crystal  space group  case  functional  result
Ta3WTi2C6  #164  ε = +1% along [11-20], all other strain components zero  DFT (r2SCAN)  average nearest-neighbour interatomic distance 2.194 Å; shortest center-to-vertex distance in the Ti coordination polyhedron 2.189 Å; longest Ti bond length in the first coordination shell 2.214 Å
Li3Tl  #225  -  GW (G0W0@PBEsol)  DOS near EF (about ±0.2 eV) 0.381 states/eV per atom; mean Fermi velocity ⟨vF⟩ 8.614 10⁵ m/s